Simulation summary

Within rev-vdW-DF2, HfSn2S4Se2 (C2/m) is found to have a theoretical smallest direct gap of 0.513 eV.